DFT results

At the LAK level, triclinic KNa₃Ba₂Sn₂O₈ (P1, triclinic) (remark: doubtful: it includes the strain energy of another functional's geometry) shows an enthalpy of formation of -2.02 eV/atom.